r2SCAN gives VSi4C4Sn (space group Cm) a calculated band gap of 0.0 eV.
PET-MAD-S 1.6 (machine-learned potential) gives TaSiC2 (space group P3m1) (-0.8% biaxial strain in the (0001) plane) a volume of 12 Å³/atom.
PBEsol predicts that Mg2LaBiO6 (space group R3) has a static dielectric constant of 16.
SevenNet-0 (machine-learned potential) predicts that Sr4PbO5 (strontium lead oxide) (space group I4) has a volume of 18 Å³/atom.
LDA gives ordered Hf1.5Ti0.5CS (space group P-3m1) (ordering with P-3m1 symmetry, 20% of pairs unlike) (remark: doubtful: it includes the strain energy of another functional's geometry) a formation energy of -1.6 eV/atom.
PBEsol predicts that GaAl5As6 (gallium aluminum arsenide) (space group Pmm2) has a static dielectric constant of 12.
PET-OMat-S (machine-learned potential) predicts that LaInHgTe3 (lanthanum indium mercury telluride) (space group Cmcm) (remark: without LO-TO splitting) has a highest zone-center phonon frequency of 140 cm-1.
SevenNet-0 (machine-learned potential) gives ScHfAu4Si2 (space group Amm2) (on the lattice of ScHfPt4Si2) a bulk modulus of 202 GPa.
PBEsol gives Zr4CoGa3 intermetallic (space group Pmm2) a density of states within about 0.2 eV of the Fermi level of 0.724 states/eV per atom.
PET-OMat-S (machine-learned potential) gives SrAuNiBiSb (space group P4/nmm) a formation energy of -0.5 eV/atom.
HSE06+D3(BJ) predicts that C4H10N2O4 (space group Pccn) ((010) in-plane biaxial strain of -1%) has a calculated band gap of 7.0 eV.
PBEsol predicts that CoPt2 (space group Immm) (spins up-up-down-down) has a density of states within about 0.4 eV of the Fermi level of 1.470 states/eV per atom and a largest spin moment on one atom of 1.772 μB.
LDA gives Au2PbGa2 intermetallic (space group P63/mmc) a formation energy of -0.2 eV/atom.
r2SCAN predicts that Nb2N (diniobium nitride) (space group I41/amd) (using the Mo2N cell parameters) has a density of states within about 0.2 eV of the Fermi level of 0.398 states/eV per atom.
MACE-MPA-0 (machine-learned potential) gives orthorhombic molybdenum digermanide a formation energy of -0.1 eV/atom.
r2SCAN predicts that VCo3Se6 (vanadium cobalt selenide) (space group R-3) has a net magnetic moment of 0.2 μB/atom.
PET-OMAD-S (machine-learned potential) gives ordered K2CuAs0.5Sb0.5 (space group Amm2) ([100] axis strained uniaxially by -2%) a volume of 29 Å³/atom.
PET-OMat-S (machine-learned potential) gives ordered PtGe1.5Si0.5 (space group Aem2) a volume of 18 Å³/atom.
PBEsol predicts that ordered Hg0.2Zn0.8S0.4Te0.6 (space group R3m) has a volume of 26 Å³/atom.
PBEsol predicts that MgHg2S3 (space group Cm) (Imm2 order) has a volume of 24 Å³/atom.
HSE06 gives SrCd2InGe (space group I4mm) a density of states within about 0.2 eV of the Fermi level of 0.194 states/eV per atom.
PET-OMAD-S (machine-learned potential) gives ordered Mg3In0.5Al0.5 (space group P4/mmm) a lowest optical phonon at the zone centre (negative if imaginary) of 89.88 cm⁻¹.
rSCAN gives Mg3Y4Ag intermetallic (space group P4/mmm) a density of states within about 0.2 eV of the Fermi level of 0.990 states/eV per atom.
WC gives ordered Sr0.5Ca0.5SO4 (space group R-3) ([0001] axis strained uniaxially by -0.8%) a mean electron effective mass of 0.49 m_e.